DFT results

Within DFT-r2SCAN, Al1 C2 Ta2 Ti1 [No. 194] (in the TiMo2AlC2 lattice) is found to have a resistivity ρ at 300 K of 18 uOhm cm. Ge2 S3 Sr1 [No. 164] was studied in DFT (LDA), where its elastic modulus C13 equals 52.62 GPa, its elastic modulus C33 equals 114.6 GPa, its elastic modulus C44 equals 63.96 GPa, its Poisson's ratio (Hill) equals 0.242, its isotropic aggregate VP equals 5.469 km/s and its S-wave velocity of the polycrystalline material equals 3.189 km/s.